Computed values

| Formula | Space group | Theory | Result |
|---|---|---|---|
| SmCrSe3 | Pnma, #62 | r2SCAN, averaged at 300 K | mean hole mass 0.47 mₑ |
| NbSe2Cl2 | C2/m | r2SCAN+rVV10, averaged at 300 K | mean hole mass 1.77 mₑ |
| In2Ga4O9 | P-3c1, #165 | r2SCAN, averaged at 300 K | mean hole mass 4.12 mₑ |
| Mg2CdAs2 | P3m1 | a calculation of effective masses (r2SCAN on HSE06's structure, without spin-orbit coupling) | mean hole mass 0.39 mₑ; density-of-states mass of the electrons 0.58 mₑ; electron mass in the lightest direction 0.20 mₑ; electron mass in the heaviest direction 0.21 mₑ; electrons' distance to the next band at their edge 0.96 eV; density-of-states mass of the holes 1.05 mₑ |
| KMnAs | P4/nmm, #129 | r2SCAN+rVV10, averaged at 300 K | mean hole mass 0.74 mₑ |
| defect chalcopyrite HgAl2S4 | - | r2SCAN+rVV10, averaged at 300 K | mean hole mass 2.32 mₑ |
| cubic double perovskite Sr2CdWO6 | - | r2SCAN, averaged at 300 K | mean hole mass 0.72 mₑ |
| Hg2P2Se6 | R-3, #148 | a calculation of effective masses (r2SCAN on HSE06+D3's structure, without spin-orbit coupling) | mean hole mass 0.95 mₑ; density-of-states mass of the electrons 0.39 mₑ; electron mass in the lightest direction 0.13 mₑ; electron mass in the heaviest direction 2.85 mₑ; electrons' distance to the next band at their edge 0.65 eV; density-of-states mass of the holes 1.81 mₑ |
| ScSiTe3 | R-3 | r2SCAN+D4, averaged at 300 K | mean hole mass 0.48 mₑ |
| ordered W0.25Mo0.75Se0.5S1.5 | P-6m2, #187 | r2SCAN+D4, averaged at 300 K | mean hole mass 0.81 mₑ |
| anti-Ruddlesden–Popper Ba4As2O | - | a calculation of effective masses (r2SCAN on HSE06's structure, without spin-orbit coupling) | mean hole mass 0.47 mₑ; density-of-states mass of the electrons 0.34 mₑ; electron mass in the lightest direction 0.23 mₑ; electron mass in the heaviest direction 0.85 mₑ; electrons' distance to the next band at their edge 0.62 eV; density-of-states mass of the holes 1.00 mₑ |
| GeSbAsSe4 | R3m, #160 | r2SCAN+rVV10, averaged at 300 K | mean hole mass 0.33 mₑ |
| Na3SbO3 | I-43m, #217 | r2SCAN, averaged at 300 K | mean hole mass 6.62 mₑ |
| copper gallium oxide (CuGaO2) | Pna2_1, #33 | r2SCAN, averaged at 300 K | mean hole mass 15.23 mₑ |
| indium oxyiodide (InOI) | Cmcm, #63 | r2SCAN, averaged at 300 K | mean hole mass 1.01 mₑ |
| CuScS2 | P3m1, #156 | r2SCAN, averaged at 300 K | mean hole mass 0.81 mₑ |
| indium selenide chloride (InSeCl) | R3m, #160 | r2SCAN+rVV10, averaged at 300 K | mean hole mass 1.08 mₑ |
| NaGeP | R3m, #160 | r2SCAN, averaged at 300 K | mean hole mass 0.468 mₑ |
| TaTe4I | P-1 | r2SCAN+D4, averaged at 300 K | mean hole mass 0.71 mₑ |
| In2ZrCl6 | P-31m, #162 | r2SCAN+rVV10, averaged at 300 K | mean hole mass 0.69 mₑ |
| Bi2CdTa2O9 | I4/mmm, #139 | r2SCAN, averaged at 300 K | mean hole mass 2.73 mₑ |
| cadmium tin phosphide (CdSnP2) | Pna2_1, #33 | r2SCAN, averaged at 300 K | mean hole mass 0.56 mₑ |
| LaAgO2 | R-3m, #166 | r2SCAN, averaged at 300 K | mean hole mass 3.72 mₑ |
| Ca3Hg2I6 | R-3m | r2SCAN, averaged at 300 K | mean hole mass 8.04 mₑ |
| ordered Na0.5Li0.5BaSb | Pmma, #51 | r2SCAN+rVV10, averaged at 300 K | mean hole mass 0.28 mₑ |
| ordered CrSeI0.5Br0.5 | Pmmm, #47 | r2SCAN+rVV10, averaged at 300 K | mean hole mass 0.54 mₑ |
| indium(III) arsenate (InAsO4) | I-4, #82 | r2SCAN, averaged at 300 K | mean hole mass 9.12 mₑ |
| CdGe2O5 | P-1 | r2SCAN, averaged at 300 K | mean hole mass 5.23 mₑ |
| KBiTe2 | R-3m, #166 | r2SCAN, averaged at 300 K | mean hole mass 1.39 mₑ |
| MoTeSe | P-3m1, #164 | r2SCAN+D4, averaged at 300 K | mean hole mass 1.26 mₑ |
| Li5Al3Si2P2 | P4_2/nmc, #137 | a calculation of effective masses (r2SCAN on HSE06's structure, without spin-orbit coupling) | mean hole mass 0.45 mₑ; density-of-states mass of the electrons 0.51 mₑ; electron mass in the lightest direction 0.29 mₑ; electron mass in the heaviest direction 0.67 mₑ; electrons' distance to the next band at their edge 0.24 eV; density-of-states mass of the holes 1.32 mₑ |
| β-lithium metatitanate | - | r2SCAN+rVV10, averaged at 300 K | mean hole mass 1.90 mₑ |